Within HSE, the neutral Sc self-interstitial (Sc$_{i}$) in BiSc$_{2}$Sn$_{3}$ in I4$_{1}$/amd (24-atom supercell, referenced to the pure elements) (remark: doubtful: it includes the strain energy of another functional's geometry) is found to have a defect formation enthalpy ΔH$_{f}$ of 1.83 eV. Within HSE, Cs2LiIrBr6 in P-3m1 is found to have a cell parameter a of 7.666 Å and a c lattice constant of 6.530 Å. Within GGA-PBEsol, Ge substituting for P in K4BeP2 in R-3m (1 in 14) is found to have a total magnetic moment per cell of 1 Bohr magnetons and a largest on-site spin moment of 0.148 Bohr magnetons. S replacing Te (S$_{Te}$) (8-fold site) in Co$_{2}$Te$_{2}$Y$_{7}$ in Imm2 (1 of 6 replaced) was studied in GGA-PBEsol, where its substitutional energy equals -0.73 eV. The (10$\bar{1}$0) surface plane of AlAs$_{2}$Hf$_{6}$ in P$\bar{6}$2m (6.3 Å thick layer) was studied in HSE, where its vacuum work function equals 3.78 eV. The (11$\bar{2}$0) surface plane of CoNi$_{2}$Zn in R$\bar{3}$m (6.3 Å thick layer) was studied in r²SCAN, where its specific surface energy equals 2.02 J/m². Within DFT-LDA, Zr replacing Cd (Zr$_{Cd}$) in wurtzite cadmium telluride (1 of 18 replaced) (remark: doubtful: the moment doesn't fit the electron count, so bands are partly filled on this k-mesh) is found to have a total magnetic moment per cell of 1.747 Bohr magnetons and a largest on-site spin moment of 0.755 Bohr magnetons. Within MACE-MPA-0 (machine-learned potential), the (11$\bar{2}$0) surface plane of C$_{4}$MoTi$_{2}$V in R3m (4.5 Å thick layer) is found to have a specific surface energy of 2.91 J/m². Within vdW-DF3-opt1, Ga$_{2}$GeSe in I$\bar{4}$2d is found to have a ΔE$_{f}$ of -0.29 eV per atom. The (10$\bar{1}$1) surface plane of BaBi$_{2}$Zn$_{2}$ in P$\bar{3}$m1 (10.8 Å thick layer) was studied in PET-OMat-S (machine-learned potential), where its specific surface energy equals 0.17 J/m². Within GGA-PBEsol, the (001) surface of La5PSe4 in I4/mmm (15.0 Å film) is found to have a calculated bandgap of 0.00 eV. Neutral Bi on the As site (Bi$_{As}$) in As$_{2}$BiY$_{3}$ in P$\bar{3}$m1 (24-atom supercell, referenced to the pure elements) was studied in OFR2 (remark: doubtful: it includes the strain energy of another functional's geometry), where its defect formation enthalpy ΔH$_{f}$ equals 1.46 eV.